First-principles data

Within r²SCAN with spin–orbit coupling, holes in YAl3C3 (P63/mmc) (remark: The undoped crystal's own electrons and holes change the coefficient by 10 μV/K or more up to 10¹⁸ per cm³ at 300 K, up to 10¹⁹ at 600 K and up to 10²⁰ at 900 K, and the second set's often at heavier doping and lower temperature too. Those values, of which some even have their sign reversed, hang on the gap, and on giving electrons and holes the same relaxation time. r2SCAN usually makes a gap too narrow. HSE06 gives these bands a gap of 0.60 eV) is found to have a maximum PF/τ at room temperature with a Seebeck coefficient of at least 100 μV/K in magnitude of 4.0 ×10¹⁰ W/(m K² s), a maximum PF/τ at 600 K with a Seebeck coefficient of at least 100 μV/K in magnitude of 12 ×10¹⁰ W/(m K² s) and a maximum PF/τ at 900 K with a Seebeck coefficient of at least 100 μV/K in magnitude of 29 ×10¹⁰ W/(m K² s).